Computed values

According to r²SCAN+D4, bismuth oxyselenide(100) (space group C2/c, #15) (12.4-Å-thick slab) has a theoretical band gap of 1.78 eV.
According to MACE-MPA-0 (machine-learned potential), the point defect Pb_Ta in NbTa₂B₆ (space group P3̄1m, #162) (1 of 6 replaced) has an energy of substitution of 5.91 eV.
At the HSE06 level, the point defect Nb_Al in 2H delafossite silver aluminium oxide (1 of 8 replaced) shows an energy of substitution of 3.20 eV.
According to PBEsol+DMFT, Co₄VTi₃ (space group P4/mmm, #123) has a largest persistent d-electron local moment in the paramagnet of 0.590 Bohr magnetons, a largest instantaneous d-shell moment m_inst of 1.989 Bohr magnetons and an effective mass enhancement of 1.764.
According to MACE-MPA-0 (machine-learned potential), the point defect Oᵢ⁰ in LuCaNaH₆ (space group P6̄, #174) (54-atom supercell, referenced to the pure elements) has an E_form of -3.76 eV.
According to PET-OMat-S (machine-learned potential), the point defect V_Ir⁰ (site 2 of 3) in Ir₅Sr₂Ge₄ (space group Fmmm, #69) (33-atom supercell, referenced to the pure elements) has an E_form of 0.84 eV.
According to HSE06, Hf₂CN₄ (space group P3̄m1, #164) has an electron effective mass m* of 0.89 m_e.
At the PET-MAD-S 1.6 (machine-learned potential) level, Ag₂Pt₇ (space group P3̄1m, #162) (remark: without LO-TO splitting) shows a top zone-centre optical mode of 184 cm-1.
At the r²SCAN+rVV10 level, the point defect Mn_Cr in Cr₄NbHf (space group F4̄3m, #216) (1 of 16 replaced) shows a D(E) averaged from about 0.4 eV below to about 0.4 eV above EF of 0.729 states/eV per atom.
According to r²SCAN+rVV10, titanium monosulphide (space group P6₃/mmc, #194) has a D(E) averaged from about 0.4 eV below to about 0.4 eV above EF of 0.589 states/eV per atom.
According to PBEsol, In substituting for Zn in Hf3ZnO (space group Cmcm) (1 in 6) has an energy of substitution of 0.41 eV.
At the optB88-vdW level, Rh₃V₂Mg (space group P4/mmm, #123) shows a D(E) averaged from about 0.2 eV below to about 0.2 eV above EF of 1.146 states/eV per atom.
At the HSE06 level, the point defect V_In⁰ (next to 1 In and 3 Te) in GaInSTe (space group Pm, #6) (32-atom supercell, referenced to the pure elements) (remark: doubtful: it includes the strain energy of another functional's geometry) shows an E_form of 2.63 eV.
According to BEEF-vdW, Mo₃W₄(001) (space group C2/m, #12) (15.6-Å-thick slab) has a D(E) averaged from about 0.2 eV below to about 0.2 eV above EF of 0.740 states/eV per atom.
At the MACE-MPA-0+D3(BJ) (machine-learned potential) level, In₂CdGeN₄ (space group I4̄2m, #121) shows a B0 of 130 GPa.
At the HSE06 level, InAg₂Zr (space group Fm3̄m, #225) (remark: doubtful: it includes the strain energy of another functional's geometry) shows an E_f of -0.16 eV atom⁻¹.
At the PBEsol level, the point defect V_Mn⁰ in Mn₂BaAs₂O (space group P4/mmm, #123) (periodic cell with 24 atoms) shows a displacement d_max of the most displaced host atom of 0.148 Å.
According to r²SCAN, Au substituting for Cu in Sc3Cu3SiGe2 (space group P31m) (1 in 9) has a length of lattice vector a of 6.519 Å, a length of lattice vector c of 3.936 Å, an average nearest-neighbor distance at the 12-coordinate dopant site of 2.851 Å and a relative change in volume per atom of 1.438 %.
At the HSE12 level, the (11-20) surface of Mo4C3 (space group R3m) (7.5 Å film) shows an E_vac − EF of 4.24 eV.
According to r²SCAN, D03 WTa3 (space group Fm-3m) has a D(E) averaged from about 0.4 eV below to about 0.4 eV above EF of 1.031 states/eV per atom.
According to EAM (force field), the (100) surface of FeCo2Pt (space group I-4m2) (7.2 Å film) has a γ_surf of 2.41 J/m2.
According to SCAN, the point defect Au_Ag (10-fold site) in AgSrO₂ (space group C2/m, #12) (1 of 6 replaced) (remark: doubtful: it includes the strain energy of another functional's geometry) has an energy of substitution of 0.02 eV.
At the MACE-MPA-0 (machine-learned potential) level, IrCo₃Ti₂ (space group R3̄m, #166) shows a B0 of 212 GPa.
At the vdW-DF3-opt1 level, Sc₅Si₂Te₂(110) (space group Cmce, #64) (12.9-Å-thick slab) shows an E_vac − EF of 4.02 eV.
According to rev-vdW-DF2, the point defect Sn_S⁰ (site 4 of 7) in ordered SnS₁.₇₅Te₀.₂₅ (space group Pm, #6) (24-atom supercell, referenced to the pure elements) (remark: doubtful: it includes the strain energy of another functional's geometry) has an E_form of 0.98 eV.
According to PBEsol, the (100) surface of UPAs (space group P4/nmm) (7.6 Å film) has a D(E) averaged from about 0.2 eV below to about 0.2 eV above EF of 1.517 states/eV per atom, a spin polarisation in the vicinity of the Fermi level of 68.80 % and a maximum local spin moment of 1.342 Bohr magnetons.
According to PET-MAD-S 1.6 (machine-learned potential), the point defect V_F⁰ in WNaCs₂F₆ (space group Fm3̄m, #225) (30-atom supercell, referenced to the pure elements) has an E_form of 5.86 eV.
According to PBEsol, the (100) surface of Ta2Pd4Au3 (space group C2/m) (8.4 Å film) has an E_vac − EF of 4.18 eV.
According to HSEsol, the (001) surface of Y2InN (space group Cmcm) (9.6 Å film) has a D(E) averaged from about 0.2 eV below to about 0.2 eV above EF of 0.431 states/eV per atom.
According to PET-OMat-S (machine-learned potential), the point defect Nᵢ⁰ in Bi₅PtSr₈ (space group I4̄, #82) (28-atom supercell, referenced to the pure elements) has an E_form of 0.16 eV.
At the rev-vdW-DF2 level, the point defect V_Ge⁰ (next to 1 Ge, 2 Si and 1 Sn) in ordered Si₀.₅Ge₀.₃₇₅Sn₀.₁₂₅ (space group Cmm2, #35) (32-atom supercell, referenced to the pure elements) (remark: doubtful: it includes the strain energy of another functional's geometry) shows an E_form of 1.77 eV.
At the HSE06 level, the point defect Bi_Sn in Sn₂AlLa₉ (space group P4/mmm, #123) (1 of 4 replaced) (remark: doubtful: it includes the strain energy of another functional's geometry) shows an energy of substitution of -0.16 eV.